Calculated properties

We ran LDA on the (001) facet of alpha-cristobalite SiO2 (5.3 Å slab) (remark: doubtful: it includes the strain energy of another functional's geometry) and found that its surface energy σ is 2.18 J m-2. In experiments on SiO2 (amorphous), the mean surface energy is 0.27 J/m² (surface enthalpy).
When monoclinic ordered Sn0.5Ge0.5O2 in P2_1/c, no. 14 is calculated with PET-MAD-S 1.6 (machine-learned potential), the average volume per atom is 10.6 A^3/atom.
When the (110) surface of RuCoAl2 in P4/mmm (8.2 Å film) is calculated with PW91, the electronic density of states near the Fermi level (within about 0.2 eV) is 0.906 states/eV per atom.
We ran HSE03 on the (110) facet of zincblende AlN (9.3 Å slab) and found that its IP is 6.39 eV. In the lab, AlN (P63mc) shows an ionisation energy of 9.5 eV (air-exposed epitaxial film, unchanged after sputter and anneal, synchrotron ARUPS).
We ran LDA on the (010) facet of orthorhombic PdS2 in Pbca, no. 61 (5.6 Å slab) and found that its surface energy σ is 0.61 J m-2.
We ran revPBE on the (100) facet of β-tin-type InSb in I-4m2, no. 119 (14.9 Å slab) and found that its DOS(E_F) is 0.529 states/eV per atom.
We ran PBE on the (010) facet of orthorhombic NbW in Cmmm, no. 65 (11.4 Å slab) and found that its vacuum work function is 4.57 eV.
When a silicon substitutional (SiC) in a sheet of C (3.12% Si substitution) is calculated with HSE06 (remark: doubtful), the EA is 4.36 eV.
We ran PBEsol on the (11-20) facet of hexagonal ZrWC2 in P-6m2, no. 187 (9.1 Å slab) and found that its surface energy σ is 2.73 J m-2.
We ran PBEsol on rhombohedral NaBiTi2O6 in R3, no. 146 and found that its average volume per atom is 11.6 A^3/atom.
When P substituting for Si (site 6 of 7) in Ge5Si7 in P3m1 (1 in 21) is calculated with r2SCAN (remark: doubtful: it includes the strain energy of another functional's geometry), the energy of substitution is 0.60 eV.
We ran r²SCAN+D4 on the (11-20) facet of trigonal Si3C in P3m1, no. 156 (3.4 Å slab) and found that its EA is 4.48 eV.
When Ag substituting for Ni in C16 Zr2Ni in I4/mcm (25% Ag) is calculated with PBE, the electronic density of states near the Fermi level (within about 0.4 eV) is 1.241 states/eV per atom.
We ran PBE+D3(BJ) on a sheet of WMoSe4 in Cm (1 layer) and found that its EA is 3.67 eV.
When hexagonal KNa4Ba in P-6m2, no. 187 is calculated with PBEsol, the lattice parameter a is 7.202 Å and the lattice constant c is 12.04 Å.
We ran r2SCAN on a (0001)-oriented slab of Ag (~10 Å thick) and found that its vacuum work function is 4.42 eV.